Task: estimate the r2SCAN+rVV10 result for a-Al22.2Zr14.8O63 (remark: a learned potential made the glass).
Answer: average BEC of Al 2.95 e, average BEC of O -2.17 e and average BEC of Zr 4.81 e